RhPdSb$_4$ (P2$_1$/c, No. 14) by r²SCAN -> interband ε2 (3 eV) 19, interband ε2 (5 eV) 7.2
BaIrCuAl$_5$ (Imm2, No. 44) by r²SCAN -> interband ε2 (3 eV) 11, interband ε2 (5 eV) 6.4